bare RuAl(110), ordered monolayer of the phosphonic acid C6H7O3P (R-PO(OH)2 → RPO3* + H2, R = phenyl), 3.99 molecules per nm², 2 per cell | BEEF-vdW on rev-vdW-DF2 geometries (remark: this kind of calculation missed its lab check; r2SCAN+rVV10's magnetism here may be an artefact; such changes were mostly too negative) | work-function modification Δϕ due to the coating -1.25 eV
the aqueous cleavage of the Ge-N bond of GeF3-NH2 (a cluster model of the oxidised surface of a nitride of Ge) by F⁻, 3 further explicit waters, etchant at 1 mol/L, associative path | r2SCAN-D4/SMD//B3LYP-D4 (remark: this method missed its lab check) | G_rel (TS4, Ge-F formation, 25 °C, zero at separated reactants) -43.3 kJ/mol | relative Gibbs energy of intermediate 4 (adduct, 25 °C, separated reactants taken as zero) -115.1 kJ/mol | Gibbs free energy at 25 °C of the fifth transition structure (breaking Ge–N bond) referenced to the infinitely separated reactants -40.7 kJ/mol | Gibbs free energy of the product complex relative to the separated reactants at 25 °C -105.4 kJ/mol
single Cu adatom on the Al(111) surface whose outermost layer is one-quarter Ga | transition-state theory on r2SCAN+rVV10 (remark: not checked against measurements; the adatom is metastable, as it's lower once it enters or rearranges the surface; the added element's arrangement is assumed; the prefactor is assumed, and may be tenfold off) | surface exchange rate per path for the adatom at 25 °C 1.4e+09 s⁻¹ | surface exchange rate per path for the adatom at 100 °C 6.3e+09 s⁻¹ | surface exchange rate per path for the adatom at 250 °C 3.6e+10 s⁻¹ | surface exchange rate per path for the adatom at 400 °C 9.5e+10 s⁻¹
added Sr atom in a-AlN, net charge 0, mean of per-cell minimum-energy sites | r2SCAN meta-GGA (remark: a learned potential made the glass) | Bader effective charge of Sr, positive for electron loss 1.46 e | total magnetic moment 0.0 μ_B